crystal, space group, theory, result
hexagonal Ba₃Al₄Si, "P6₃mc, no. 186", time-dependent LDA, main peak position of the TDDFT energy-loss function 11.3 eV
trigonal SbTeI, "P3m1, no. 156", rev-vdW-DF2, net spin moment 0.00 μB per atom
hexagonal BaAlSi, "P6̄m2, no. 187", r2SCAN meta-GGA, cell volume per atom 27.9 A^3/atom
tetragonal V₄SiSb₂, "I4/mcm, no. 140", r2SCAN+rVV10, mass density 6.76 g/cm^3; cohesive energy (E_coh) 4.72 eV per atom; DOS at EF 0.63 per eV per atom